{"formula": "SrCdAsI", "sg": "R-3m", "case": "+1% biaxial strain in the (0001) plane", "xc": "PET-OMat-S+D3(BJ) (machine-learned potential)", "mean atomic volume [Å³/atom]": 32.3}